At the r²SCAN level, orthorhombic intermetallic ScNiAl (space group Pnma) shows a mass per unit volume of 4.59 g/cm³, a decomposition energy (negative if stable) of -15 meV/atom, an atomisation energy per atom of 4.74 eV per atom and a density of states at the Fermi level of 0.45 per eV per atom.